DFT results

orthorhombic La2 Mg4 Pt1 Ru1 in Amm2, no. 38 by r2SCAN → nearest neighbours (La–Ru) 2.39 Å, nearest neighbours (Mg–Ru) 2.75 Å, nearest neighbours (Mg–Pt) 2.77 Å, nearest neighbours (La–Pt) 2.90 Å
monoclinic ordered CuSe1.5S0.5 in Pm, no. 6 by r2SCAN → nearest neighbours (Se–S) 2.20 Å, nearest neighbours (Se–Se) 2.33 Å, nearest neighbours (Cu–S) 2.46 Å
cubic Ba2 O6 Sr1 W1 in Pn-3, no. 201 by r2SCAN → nearest neighbours (W–O) 1.93 Å, nearest neighbours (Sr–O) 2.42 Å, nearest neighbours (Ba–O) 2.75 Å
C12H9F6N4P in P21 by r2SCAN+rVV10 → nearest neighbours (C–H) 1.08 Å, nearest neighbours (C–N) 1.15 Å, nearest neighbours (C–C) 1.36 Å, nearest neighbours (P–F) 1.61 Å
tetragonal Co1 Ti2 in I4/mmm, no. 139 by r2SCAN → nearest neighbours (Ti–Co) 2.59 Å
orthorhombic Ac1 O2 P1 Pu1 in Cmcm, no. 63 by r2SCAN → nearest neighbours (Pu–O) 2.10 Å, nearest neighbours (Ac–O) 2.64 Å, nearest neighbours (Pu–P) 2.84 Å
La2Pd5Cu5 in Pmmm by r2SCAN → nearest neighbours (Cu–Cu) 2.46 Å, nearest neighbours (Pd–Cu) 2.54 Å, nearest neighbours (La–Cu) 3.02 Å
Na5BaTaP4 in Cc by r2SCAN+rVV10 → nearest neighbours (Ta–P) 2.38 Å, nearest neighbours (Na–P) 2.83 Å, nearest neighbours (Ba–P) 3.09 Å
triclinic Mn4 Pd7 Pt1 in P-1, no. 2 by r2SCAN → nearest neighbours (Mn–Pd) 2.64 Å, nearest neighbours (Mn–Pt) 2.74 Å
tetragonal Al5 Fe2 V1 in I4/mmm, no. 139 by r2SCAN → nearest neighbours (Fe–Al) 2.60 Å, nearest neighbours (V–Al) 2.66 Å
orthorhombic Rh5 W1 Zr6 in Immm, no. 71 by r2SCAN → nearest neighbours (Zr–Rh) 2.81 Å, nearest neighbours (Zr–W) 2.84 Å
rhombohedral In1 K1 S2 in R-3m, no. 166 by r2SCAN → nearest neighbours (In–S) 2.67 Å, nearest neighbours (K–S) 3.16 Å
Cu7AgAu4 in C2/m by r2SCAN → nearest neighbours (Cu–Cu) 2.47 Å, nearest neighbours (Cu–Au) 2.53 Å, nearest neighbours (Cu–Ag) 2.62 Å
triclinic Ca2 La3 N6 Np1 in P-1, no. 2 by r2SCAN → nearest neighbours (Np–N) 2.10 Å, nearest neighbours (La–N) 2.45 Å, nearest neighbours (Ca–N) 2.59 Å
triclinic Au1 Br6 Pb1 Tl2 in P-1, no. 2 by r2SCAN+rVV10 → nearest neighbours (Au–Br) 2.52 Å, nearest neighbours (Pb–Br) 2.94 Å, nearest neighbours (Tl–Br) 3.20 Å
monoclinic La2 Pt6 Si1 in C2/m, no. 12 by r2SCAN → nearest neighbours (Pt–Si) 2.44 Å, nearest neighbours (La–Pt) 2.97 Å
tetragonal Ag4 Au5 Ge1 in P4/mmm, no. 123 by r2SCAN → nearest neighbours (Ag–Ag) 2.90 Å, nearest neighbours (Au–Au) 2.90 Å, nearest neighbours (Ge–Ge) 2.90 Å
orthorhombic Co1 Sc2 Zr1 in Imm2, no. 44 by r2SCAN → nearest neighbours (Zr–Co) 2.60 Å, nearest neighbours (Sc–Co) 2.65 Å
monoclinic Ba1 Pd2 S4 Sn1 in C2, no. 5 by r2SCAN → nearest neighbours (Pd–S) 2.35 Å, nearest neighbours (Sn–S) 2.43 Å, nearest neighbours (Ba–S) 3.22 Å
Li2MnI5 in Cm by r2SCAN+U+rVV10 → nearest neighbours (Mn–I) 2.71 Å, nearest neighbours (Li–I) 2.82 Å
Ag2Au3In2 in C2/m by r2SCAN → nearest neighbours (Au–In) 2.77 Å, nearest neighbours (Au–Au) 2.85 Å, nearest neighbours (Ag–Au) 2.90 Å
orthorhombic Al1 Ga1 Mg3 in Immm, no. 71 by r2SCAN → nearest neighbours (Ga–Al) 2.56 Å, nearest neighbours (Mg–Mg) 2.73 Å, nearest neighbours (Mg–Ga) 2.74 Å
monoclinic As1 Ru2 Sb1 Ta2 in Pm, no. 6 by r2SCAN → nearest neighbours (Ta–Ru) 2.54 Å, nearest neighbours (Ru–As) 2.57 Å, nearest neighbours (Ru–Sb) 2.63 Å
orthorhombic Ba1 In5 Ni2 in Immm, no. 71 by r2SCAN → nearest neighbours (Ni–In) 2.49 Å, nearest neighbours (Ba–In) 3.65 Å